Simulation summary

crystal; space group; case; theory; remark; a_iso(²⁷Al) [MHz]; b(²⁷Al) = (A∥ − A_iso)/2 [MHz]
α-Al2O3; R-3c, no. 167; La_Al–Hf_Al pair, charge +2, spin 1/2, about C1 symmetry, nucleus: Al with 6 O at 1.77 to 2.23 Å, 2.23 Å from the atom with the most spin; HSE06; the isotropic part lacks core polarization; -19.9; 0.35
AlN; -; W_Al defect, charge +2, spin 1/2, about Cs symmetry, nucleus: Al with 4 N at 1.86 to 1.95 Å, 3.21 Å from the atom with the most spin, mean of 2 alike; DD-PBE0 on HSE06 geometries; the isotropic part lacks core polarization; 9.03; 1.08